Formula  Space group  System  Method  Result
TiAu4(110)  I4/m, #87  13.6 Å thick film  WC  density of states within about 0.2 eV of the Fermi level 0.506 states/eV per atom
ordered In0.5Ga0.5S(100)  Pmn2_1, #31  7.6 Å thick film  HSEsol  calculated smallest direct gap 2.024 eV
Ag(110)  Fm-3m, #225  4.4 Å thick film  PBEsol  density of states within about 0.2 eV of the Fermi level 0.316 states/eV per atom
ordered Ge1.5Si1.5C  P3m1, #156  point defect Sb_Ge (next to 1 Ge and 3 Si), 1 in every 12 substituted  r²SCAN  substitution energy 1.5 eV